Compound; Space group; Theory; ⟨ħω_p⟩ [eV]
full-Heusler Pd2YSb; -; r2SCAN, from the Fermi surface; 3.53
BiSb2As; R3m; r2SCAN+rVV10, from the Fermi surface; 1.71